First-principles data

| crystal | method | remark | log10 of an upper limit on the rate constant (cm³ molecule⁻¹ s⁻¹) at 100 °C in the high-pressure limit | log10 of an upper limit on the rate constant (cm³ molecule⁻¹ s⁻¹) at 200 °C in the high-pressure limit | log10 of an upper limit on the rate constant (cm³ molecule⁻¹ s⁻¹) at 300 °C in the high-pressure limit | log10 of an upper limit on the rate constant (cm³ molecule⁻¹ s⁻¹) at 400 °C in the high-pressure limit |
|---|---|---|---|---|---|---|
| exchange reaction ZrH3F(g) + SiH4(g) → ZrH4(g) + SiH3F(g) | collision-limit rate theory on CCSD(T)//ωB97X-D3(BJ) | not checked against measurements; no saddle was found, and the real rate may be far lower | -27.4 | -23.5 | -21.0 | -19.2 |
| insertion ZrCl4(g) + GeH2(g) → Zr(GeH2Cl)Cl3(g) | collision theory for hard spheres 5 Å across | not checked against measurements; no saddle was found, and the real rate may be far lower; may be far slower at low pressure | -9.5 | -9.5 | -9.4 | -9.4 |
| gas-phase abstraction reaction of Ta(CH3)3Cl2 with SiCl3 to give Ta(CH3)3Cl and SiCl4 | collision-limit rate theory on CCSD(T)//ωB97X-D3(BJ) | not checked against measurements; no saddle was found, and the real rate may be far lower; a second search found a slower path, over a saddle; strong spin-orbit coupling is left out | -9.6 | -9.6 | -9.5 | -9.5 |
| gas-phase ligand exchange MgCp2 + Al(CH3)3 → Mg(CH3)Cp + Al(CH3)2Cp | collision-limit rate theory on PW6B95-D3(BJ)//ωB97X-D3(BJ) | not checked against measurements; no saddle was found, and the real rate may be far lower; one step's saddle wasn't found in DFT | -18.7 | -16.5 | -15.1 | -14.1 |